Simulation summary

Crystal & System & Method & Remark & C_Q(⁶⁷Zn) [MHz] \\
\hline
amorphous InGaZnO4 & Zn atom (bonded to 5 O; 3.61 Å from the defect) at interstitial H (charge -1; as H on metal; nearest metals Zn at 1.7 Å, In at 1.9 Å, Zn at 2.4 Å, In at 3.1 Å and Ga at 3.5 Å) & LAK on r²SCAN geometries & such values missed their lab check; a learned potential made the glass; usually not the lowest form at this charge & -17.1 \\